Computed values

Formula & Case & Theory & Remark & Result \\
\hline
amorphous HfO$_{2}$ film surface with an areal OH density of 6.7/nm² & reaction Ta(NMe2)5 → Ta(NMe2)4* + NMe2* (with one of the surface's OH pulled off it and onto the Ta, so that the unit has no bond to the surface; Ta(NMe2)5 = pentakis(dimethylamido)tantalum), 1.19 nm² cell & r²SCAN+rVV10 & not checked against measurements; a product has no bond to the surface, and might desorb; one patch of a glass that a learned potential made & reaction energy to the adsorbed products, relative to the separated reactants -0.97 eV \\
gas-phase dissociative electron attachment e⁻ + AcOtBu → tBu⁻ + OAc & parent molecule: tert-butyl acetate & PBE0-D3(BJ)//ωB97X-D3(BJ) & not checked against measurements & thermodynamic threshold energy at 0 K 3.68 eV \\
amorphous In-Ga-Zn oxide (In:Ga:Zn = 4:1:1) & In atom (bonded to 5 O; 3.77 Å from the defect) at an O vacancy holding one H (charge -1; as H on metal; the missing O was bonded to 3 In and 1 Zn; nearest metals Zn at 1.6 Å, In at 2.1 Å, In at 2.2 Å, In at 3.6 Å and In at 3.7 Å) & r2SCAN & such values missed their lab check, which had only other elements; a learned potential made the glass; it may ionize in a larger cell; metals trap two of the electrons, and in HSE06 such forms are almost never as stable as charge +1; includes a lasting rearrangement of the glass & QCC C_Q for In-115 172 MHz; asymmetry parameter of the nuclear quadrupole interaction 0.31 \\
molybdenum (110) surface, bare before adsorption, with 21.5 × 10¹⁴ H atoms/cm² adsorbed & 0.84 nm² cell & r²SCAN+rVV10 & this method missed its lab check on level shifts & surface work function 4.97 eV; work function change relative to the unmodified surface 0.31 eV \\
Al$_{0.75}$Sc$_{0.25}$N (wurtzite), Y content 8.33% of cation sites & (0001) film at 0% biaxial strain, one quasi-random Al32Sc12Y4N48 cell, single domain & LDA & the same calculation in r2SCAN+rVV10 missed its lab check & piezoelectric strain coefficient d$_{33}$,f of a clamped thin film, normal to the film plane 12.75 pm/V \\
amorphous In-Ga-Zn oxide (In:Ga:Zn = 3:1:1) & O atom (neighbours In at 2.01 Å (which has 5 O), In at 2.08 Å (6 O), In at 2.16 Å (5 O); 2.69 Å from the defect) at an O vacancy (charge +2; the missing O was bonded to 2 In and 2 Zn; nearest metals Zn at 2.2 Å, In at 2.4 Å, In at 2.5 Å, Zn at 2.7 Å and Ga at 3.4 Å), 1 eV broadening, energy scale calibrated to ZnO's measured peak & r²SCAN with half a core hole & not checked against measurements; a learned potential made the glass & O K-edge XANES peak height (absolute cross section, peak 1 of 4) 0.84 Mb; O K-edge XAS peak cross-section (peak 2 of 4) 0.98 Mb; O K-edge XAS peak height (absolute cross section, 3rd of 4 peaks) 0.72 Mb; O K-edge absorption cross section at the 4th of 4 peaks 0.44 Mb \\
wurtzite AlN co-doped with Zn (16.7% of cation sites) and Ti (16.7% of cation sites) & (0001) film at -2% biaxial strain, one quasi-random Al32Zn8Ti8N48 cell & PBEsol & the same calculation in r2SCAN+rVV10 missed its lab check & k_t² 3.6 % \\
bilayer of a-Al$_{2}$O$_{3}$ on top of a-InGa$_{3}$Zn$_{2}$O$_{8}$ & O atom (bonded to 2 Al at 1.76 to 1.91 Å and 1 In at 2.11 Å; 0.9 Å into the amorphous Al2O3 from the interface) in a stack & HSE06 ΔSCF & atoms' shifts narrowly missed their lab check; one small model of the interface; includes this model's interface dipole & O 1s binding energy shift relative to the average inside the amorphous InGa$_{3}$Zn$_{2}$O$_{8}$ -0.21 eV \\
Mo(cyclo[CCHCHCHCHCH])(C6H6) adsorbed on Si-terminated Mo3Si(110) & - & r²SCAN+rVV10//rev-vdW-DF2 & the same calculation in rev-vdW-DF2 missed its lab check & formation energy referenced to solid Mo and gas-phase CH$_{4}$ and H$_{2}$ 13.65 eV \\
non-crystalline Ga-Zn oxide of metal composition Ga:Zn = 1:2 & Zn atom (neighbours O at 1.87, 1.96, 2.02 and 2.05 Å; nearest metal Zn at 2.76 Å; 4.53 Å from the defect) at an O vacancy (charge +1; the missing O was bonded to 1 Ga and 3 Zn; nearest metals Zn at 1.6 Å, Zn at 1.9 Å, Zn at 2.2 Å, Ga at 3.2 Å and Zn at 3.2 Å) & HSE06 on r²SCAN geometries & not checked against measurements; a learned potential made the glass; the isotropic part lacks core polarization; this form is never the stable one in HSE06 & isotropic ⁶⁷Zn hyperfine coupling constant 18.0 MHz; ⁶⁷Zn hyperfine coupling A$_{xx}$ (smallest-magnitude principal value) 17.3 MHz; ⁶⁷Zn hyperfine coupling A$_{yy}$ (intermediate-magnitude principal value) 17.5 MHz; largest-magnitude ⁶⁷Zn A-tensor principal component 19.2 MHz \\
β-Si3N4(0001) with 6.0 NH2 and 6.0 NH per nm² & reaction N-BCl2* + N2H4 → N-BCl(NHNH2)* + HCl (co-reactant's ligand exchange; following N-H* + BCl3 → N-BCl2* + HCl; the grafted B is bonded to one NH of the surface), 1.50 nm² cell & transition-state theory on ωB97M-V//r²SCAN+rVV10 with a CCSD(T) cluster correction & r2SCAN+rVV10 missed its lab check on barriers; the products lie above the transition state & common logarithm of the rate constant in s⁻¹ for the adsorbed reactant to cross the barrier at 400 °C 8.2 \\
amorphous In-Ga-Zn oxide (In:Ga:Zn = 1:3:2) & Zn atom (bonded to 4 O; 2.74 Å from the defect) at interstitial H (charge -1; as a hydroxyl; nearest metals Ga at 2.4 Å, Zn at 2.5 Å, Zn at 2.5 Å, Zn at 2.7 Å and Ga at 2.7 Å) & LAK on r²SCAN geometries & such values missed their lab check; a learned potential made the glass; metals trap two of the electrons, and in HSE06 such forms are almost never as stable as charge +1; includes a lasting rearrangement of the glass; the sign means little, as η is near 1 & ⁶⁷Zn C_Q 8.4 MHz \\
HF$_{2}$⁻-induced rupture of the Si–O linkage of Si(OH)F$_{2}$-OH in aqueous medium & 3 further explicit waters, etchant at 1 mol/L, associative path & ωB97M-V/SMD//B3LYP-D4 & this method missed its lab check & ΔE$_{elec}$ of the reactant complex vs. separated reactants -58.4 kJ/mol; electronic energy of the Si–F bond-forming first transition state with respect to the separated reactants -48.5 kJ/mol; first-intermediate (adduct) electronic energy relative to the free reactants -80.0 kJ/mol; electronic energy of the second transition state relative to the separated reactants (Si-O forms and H transfer) -45.0 kJ/mol; ΔE$_{elec}$ of INT2 (adduct) vs. separated reactants -58.9 kJ/mol; electronic energy of the third transition state (Si–O bond breaking with hydrogen transfer) with respect to the isolated reactants -44.9 kJ/mol \\
amorphous Ga-Zn oxide (Ga:Zn = 1:5) & Zn atom (bonded to 5 O; 2.52 Å from the defect) at interstitial H (charge +1; as a hydroxyl; nearest metals Zn at 2.3 Å, Zn at 2.4 Å, Zn at 2.5 Å, Zn at 2.7 Å and Zn at 2.7 Å) & r2SCAN & such values missed their lab check; a learned potential made the glass; includes a lasting rearrangement of the glass; the sign means little, as η is near 1 & ⁶⁷Zn C_Q 7.6 MHz; asymmetry parameter of the nuclear quadrupole interaction 0.91 \\
W-decorated (0001) Σ7 twist GB in HCP Ru & substituting for Ru, 2.26 solute atoms per nm² & LAK + Landauer transport & the same calculation in r2SCAN missed its lab check on pure metals' clean boundaries; may not be converged & additional specific resistance due to the solute 0.068 fΩ m²; specific resistance 0.701 fΩ m²; mean reflection coefficient for electrons 54.3 %; area-normalised Landauer conductance, G/A 0.7746 ×10¹⁵ S/m² \\
bare, unpassivated (110) RuAl & C atom (in CHO2; bonded to 2 O, and to 2 Ru of the surface) of reacted HCOOH (split into CHO2 (on Al and Ru) and H (on Ru)), coverage 1.00 per nm² & PBEsol ΔSCF on r²SCAN+rVV10 geometries & its lab check passed, but had no case like this; other products may be lower & C 1s core-electron binding energy (CEBE) from E$_{F}$ on a scale anchored to one measured line 286.69 eV \\
gaseous VOBr2⁻ & triplet, anion of: dibromooxovanadium & ωB97M-V//ωB97X-D3(BJ) & the singlet is spin-contaminated, so the true gap is probably about twice this & ΔE$_{elec}$(singlet − triplet) 0.35 eV \\
a-In–Ga–Zn–O with cation ratio In:Ga:Zn = 3:1:2 & In atom (bonded to 5 O at 2.04 to 2.17 Å), defect-free, quenched sample 2 & LAK on r²SCAN geometries & such values missed their lab check, which had only other elements; a learned potential made the glass & QCC C_Q for In-115 -183 MHz \\
S vacancy with added 2 F near the interface of amorphous SiO2 on monolayer MoS2 & 1.5 Å into the monolayer MoS2 from interface 1 & HSE06+D3(BJ) & one site in one model; includes a wider rearrangement of the stack; a broken-symmetry spin state; the defect moves or rebonds away from this site; not checked against measurements & binding energy (positive if bound) relative to 2 separate atoms of interstitial F 0.3 Å into the amorphous SiO2 (Fermi level at the CBM of monolayer MoS2) -0.15 eV \\
Cl-covered Si(001)-2×1 with rebonded SB steps & reaction SiH4(g) + Cl* → H* + SiH3Cl(g) (exchange with a surface group; the two bonds swap partners) at a surface Si atom that is rebonded to a step, 4.73 nm² cell & transition-state theory on rev-vdW-DF2//r²SCAN+rVV10 & not checked against measurements & log10 of the reaction rate per free site in s⁻¹ from the gas at 1 Torr and 400 °C -7.2; log10 of the reaction rate per free site in s⁻¹ from the gas at 1 Torr and 600 °C -4.7; log10 of the reaction rate per free site in s⁻¹ from the gas at 1 Torr and 800 °C -3.2; log10 of the reaction rate per free site in s⁻¹ from the gas at 1 Torr and 1000 °C -2.1; common logarithm of the rate constant in s⁻¹ for the adsorbed reactant to cross the barrier at 400 °C 0.6 \\
an isolated pair of neutral C and Y atoms & lowest electronic state found, spin-unrestricted & scalar-relativistic r²SCAN & - & expectation value of the S² operator with the atoms 0.9 Å apart 0.75; expectation value of the S² operator with the atoms 1 Å apart 0.75; expectation value of the S² operator with the atoms 1.1 Å apart 0.75; expectation value of the S² operator with the atoms 1.2 Å apart 0.75; expectation value of the S² operator with the atoms 1.3 Å apart 0.75; expectation value of the S² operator with the atoms 1.4 Å apart 0.75 \\
Ir(CH3C(O)CC(CH3)O)(CO)2 adsorbed on Ir(111) precovered with 5.0 O per nm² & 1.61 nm² cell & rev-vdW-DF2 & this method missed its lab check on clean surfaces & E$_{f}$ (vs. Ir(s), CH$_{4}$(g), H$_{2}$O(g), H$_{2}$(g)) 7.50 eV; coverage-induced change in adsorption energy from the clean surface (positive if weaker) 0.47 eV \\
reaction TaHCp2* → TaCp2* + H* on Si-terminated TaSi2(10-12) & - & r²SCAN+rVV10//rev-vdW-DF2 & the same calculation in rev-vdW-DF2 missed its lab check; the barrier may be too low, as DFT didn't follow the whole path; the barrier may be far too high, as the path may not begin at the reactant's lowest pose & intrinsic activation energy of the surface step, from the adsorbed reactant 0.88 eV \\
(101) surface of α-cristobalite SiO$_{2}$ with a single-silanol density of 4.9 nm⁻² & N atom (in C8H19HfN2; bonded to 2 C and Hf) of the adsorbed product of the step O-Hf(NEt2)3* → O-Hf(NEt2)(NEtCHMe)* + HNEt2 (earlier: Hf(NEt2)4 binds at O-H and loses NEt2 as HNEt2), coverage 0.61 per nm² & r²SCAN ΔSCF on r²SCAN+rVV10 geometries & not checked against measurements; the product may have lower forms & core-level N 1s binding-energy shift (relative to N bonded to 2 C and Hf in gaseous Hf(NEt2)4) -0.13 eV; initial-state part of the N 1s shift (relative to N bonded to 2 C and Hf in gaseous Hf(NEt2)4) 0.34 eV; final-state (screening) part of the N 1s shift (relative to N bonded to 2 C and Hf in gaseous Hf(NEt2)4) -0.47 eV \\